Simulation summary

At the SevenNet-0 (machine-learned potential) level, BaAu<sub>3</sub>Ni<sub>2</sub> (P6/mmm) shows an enthalpy of formation of -0.2 eV/atom.